Computed values

Calculations on the gas-phase bond fission of AlBr3(C2H4) yielding AlBr2(C2H4) + Br with CCSD(T)//ωB97X-D3(BJ) (remark: not checked against measurements) yield a bond dissociation energy D_0 of 3.72 eV. With CCSD(T)//ωB97X-D3(BJ), we obtain for the gas-phase bond fission of GeH(CF3) yielding Ge(CF3) + H (remark: not checked against measurements) a bond dissociation energy D_0 of 2.94 eV. With r²SCAN-D4//ωB97X-D3(BJ), we obtain for the gas-phase bond fission of CHF2Cl yielding CHF2 + Cl (remark: not checked against measurements) a bond dissociation energy D_0 of 3.55 eV. With PBE0-D3(BJ)//ωB97X-D3(BJ), we obtain for homolytic cleavage of the Ge–N bond in gaseous GeN (parent molecule: germanium mononitride) (remark: not checked against measurements; an atom's spin-orbit lowering may be too small) a bond dissociation energy D_0 of 3.43 eV. Calculations on homolytic cleavage of the Ba–H bond in gaseous BaH with ωB97M-V//ωB97X-D3(BJ) (remark: not checked against measurements) yield a bond dissociation energy D_0 of 1.99 eV. With CCSD(T)//ωB97X-D3(BJ), we obtain for the gas-phase dissociation GeHMeCl2 → GeHCl2 + CH3 (remark: not checked against measurements) a bond dissociation energy D_0 of 3.44 eV. With PBE0-D3(BJ)//ωB97X-D3(BJ), we obtain for the gas-phase dissociation Au(CO) → Au + CO (remark: not checked against measurements) a bond dissociation energy D_0 of 0.76 eV. Calculations on the gas-phase dissociation YH(OMe)2 → Y(OMe)2 + H with r²SCAN-D4//ωB97X-D3(BJ) (remark: not checked against measurements) yield a bond dissociation energy D_0 of 2.80 eV. Calculations on the loss of OH from AsO(OH)2 to give AsO(OH) in the gas phase with r²SCAN-D4//ωB97X-D3(BJ) (remark: not checked against measurements) yield a bond dissociation energy D_0 of 1.68 eV. With r²SCAN-D4//ωB97X-D3(BJ), we obtain for the gas-phase bond fission of AlHF yielding AlH + F (remark: not checked against measurements) a bond dissociation energy D_0 of 5.56 eV. Calculations on the gas-phase dissociation GaHMeCl → GaHCl + CH3 with ωB97M-V//ωB97X-D3(BJ) (remark: not checked against measurements) yield a bond dissociation energy D_0 of 3.20 eV. Calculations on the gas-phase bond fission of BCl(NH3) yielding B(NH3) + Cl with B2GP-PLYP-D3(BJ)//ωB97X-D3(BJ) (remark: not checked against measurements) yield a bond dissociation energy D_0 of 4.84 eV. With PBE0-D3(BJ)//ωB97X-D3(BJ), we obtain for the gas-phase dissociation OMCTS → C7H21O4Si4 (SMILES C[Si]1O[Si](C)(C)O[Si](C)(C)O[Si](C)(C)O1) + CH3 (parent molecule: octamethylcyclotetrasiloxane) (remark: not checked against measurements) a bond dissociation energy D_0 of 3.96 eV. Calculations on the gas-phase bond fission of CI4 yielding CI3 + I with CCSD(T)//ωB97X-D3(BJ) (remark: not checked against measurements) yield a bond dissociation energy D_0 of 1.55 eV. Calculations on the loss of NSi2H6 from HfCl3(NSi2H6) to give HfCl3 in the gas phase with PBE0-D3(BJ)//ωB97X-D3(BJ) (remark: not checked against measurements) yield a bond dissociation energy D_0 of 4.91 eV. With CCSD(T)//ωB97X-D3(BJ), we obtain for the gas-phase dissociation AuMe(N2) → Au(N2) + CH3 (remark: not checked against measurements; a ligand is only loosely held, with no true bond) a bond dissociation energy D_0 of 3.20 eV. With PBE0-D3(BJ)//ωB97X-D3(BJ), we obtain for the gas-phase dissociation GaMe(CF3) → GaMe + CF3 (remark: not checked against measurements) a bond dissociation energy D_0 of 1.40 eV. Calculations on the gas-phase dissociation Mo(C2Me2)(CO)4 → Mo(CO)4 + MeC≡CMe (C2Me2: 2-butyne) with B2GP-PLYP-D3(BJ)//ωB97X-D3(BJ) (remark: not checked against measurements) yield a bond dissociation energy D_0 of 1.85 eV. With r²SCAN-D4//ωB97X-D3(BJ), we obtain for the gas-phase dissociation AlH3(OMe2) → AlH2(OMe2) + H (remark: not checked against measurements) a bond dissociation energy D_0 of 3.56 eV. With r²SCAN-D4//ωB97X-D3(BJ), we obtain for the gas-phase bond fission of SiHFI yielding SiHI + F (remark: not checked against measurements) a bond dissociation energy D_0 of 5.29 eV. Calculations on the gas-phase dissociation AlCl(NEtMe) → AlCl + NEtMe with B2GP-PLYP-D3(BJ)//ωB97X-D3(BJ) (remark: not checked against measurements) yield a bond dissociation energy D_0 of 1.92 eV. With PBE0-D3(BJ)//ωB97X-D3(BJ), we obtain for the gas-phase bond fission of MgCl(NCO) yielding Mg(NCO) + Cl (remark: not checked against measurements) a bond dissociation energy D_0 of 4.62 eV. With PBE0-D3(BJ)//ωB97X-D3(BJ), we obtain for the loss of CH2 from C2H3F to give CHF in the gas phase (parent molecule: fluoroethylene) (remark: not checked against measurements) a bond dissociation energy D_0 of 7.04 eV. With B2GP-PLYP-D3(BJ)//ωB97X-D3(BJ), we obtain for the gas-phase dissociation Ir(hfac) → Ir + hfac (hfac: hexafluoroacetylacetonato) (remark: not checked against measurements; includes a large, rough spin-orbit shift) a bond dissociation energy D_0 of 3.73 eV.